{"compound": "orthorhombic antiperovskite Ba₃GeO (001) surface", "system": "film thickness 3.7 Å", "method": "HSE", "electron affinity χ [eV]": 1.99}
{"compound": "WTe2", "system": "Se substituting for Te in a sheet, 12.5% Se", "method": "HISS+SOC", "remark": "doubtful", "electron affinity χ [eV]": 3.62}
{"compound": "InGa3Se3S", "system": "neutral Se vacancy (next to 1 Ga and 2 In) in a sheet, 32-atom cell", "method": "BLYP", "remark": "doubtful", "electron affinity χ [eV]": 3.94}
{"compound": "PtSiS", "system": "(100) thin film, ca. 9 Å thick", "method": "MS-B86bl", "electron affinity χ [eV]": 4.59}
{"compound": "Sr₂SbBr (100) surface", "space_group": "I4₁/amd", "system": "film thickness 9.7 Å", "method": "r²SCAN", "electron affinity χ [eV]": 2.03}
{"compound": "Bi₂BaLi₄ (101̄0) surface", "space_group": "R3̄m", "system": "film thickness 7.0 Å", "method": "r²SCAN+D3(BJ)", "remark": "doubtful: the cells may differ in a second way, such as a distortion that only some of them made, so their differences needn't come from the stated change", "electron affinity χ [eV]": 2.88}
{"compound": "AcAt₃ (0001) surface", "space_group": "P6₃/m", "system": "film thickness 4.9 Å", "method": "GGA-PBEsol", "electron affinity χ [eV]": 3.23}
{"compound": "SnGe", "space_group": "P63/mmc", "system": "(0001) surface, 21.2 Å film, hydrogen-capped", "method": "r²SCAN", "electron affinity χ [eV]": 4.43}
{"compound": "GaIn₅P₆ (100) surface", "space_group": "C2", "system": "film thickness 12.3 Å", "method": "DFT-LDA", "electron affinity χ [eV]": 4.13}
{"compound": "NiBaO₂ (100) surface", "space_group": "Cmcm", "system": "film thickness 5.6 Å", "method": "r²SCAN", "electron affinity χ [eV]": 1.63}
{"compound": "TlSe-type KInS2", "space_group": "I4/mcm", "system": "(100) surface, 15.4 Å film", "method": "r²SCAN+SOC", "electron affinity χ [eV]": 3.48}
{"compound": "ordered PbS₀.₇₅Se₀.₂₅ (100) surface", "space_group": "P2₁/m", "system": "film thickness 7.9 Å", "method": "N12-SX", "electron affinity χ [eV]": 2.91}
{"compound": "UV2O6", "space_group": "P-31m", "system": "(11-20) surface, 9.9 Å film", "method": "r²SCAN", "electron affinity χ [eV]": 4.59}
{"compound": "CsHSe (112̄0) surface", "space_group": "R3m", "system": "film thickness 11.2 Å", "method": "GGA-PBEsol", "electron affinity χ [eV]": 1.65}
{"compound": "CdAg₂GeSe₂Te₂ (110) surface", "space_group": "Fmm2", "system": "film thickness 6.1 Å", "method": "DFT-LDA", "electron affinity χ [eV]": 4.41}
{"compound": "RhAsTe", "system": "(001) thin film, approximately 12 Å thick, with Bi on the outermost As sites", "method": "GGA-PBEsol", "electron affinity χ [eV]": 4.41}
{"compound": "TaRb₃Se₂Po₂ (110) surface", "space_group": "Fmm2", "system": "film thickness 17.0 Å", "method": "GGA-PBEsol", "electron affinity χ [eV]": 3.23}
{"compound": "half-Heusler RhTiSb (110) surface", "system": "film thickness 10.7 Å", "method": "BEEF-vdW", "electron affinity χ [eV]": 4.31}
{"compound": "HfLaSbO₆ (112̄0) surface", "space_group": "P312", "system": "film thickness 10.8 Å", "method": "HSEsol", "electron affinity χ [eV]": 3.48}
{"compound": "β-TaNO (110) surface", "space_group": "P2₁/c", "system": "film thickness 10.5 Å", "method": "HSE", "electron affinity χ [eV]": 3.08}
{"compound": "Ga₂SSeTe (010) surface", "space_group": "Cm", "system": "film thickness 3.9 Å", "method": "GGA-PBEsol", "electron affinity χ [eV]": 3.57}
{"compound": "AgSbS", "space_group": "Pnma", "system": "(100) surface, 6.2 Å film", "method": "HSE12s+SOC", "electron affinity χ [eV]": 4.22}
{"compound": "ordered In₀.₂₅Al₀.₇₅P (010) surface", "space_group": "Cm", "system": "film thickness 7.9 Å", "method": "GGA-PBEsol", "electron affinity χ [eV]": 3.92}
{"compound": "Cd2OS", "space_group": "Cmc21", "system": "(110) surface, 10.5 Å film", "method": "r²SCAN+SOC", "remark": "doubtful: the cells may differ in a second way, such as a distortion that only some of them made, so their differences needn't come from the stated change", "electron affinity χ [eV]": 4.75}